Simulation summary

C$_2$H$_5$ adsorbed on Mo(110) already carrying 2.9 (CH$_3$)$_3$CN adsorbates per square nanometre, surface cell area 1.75 nm² by RPBE//rev-vdW-DF2 (remark: the same calculation in rev-vdW-DF2 missed its lab check on clean surfaces; the clean surface's cell may differ in width) -> E$_{ads}$ − E$_{ads}$(clean surface), positive if weaker 0.76 eV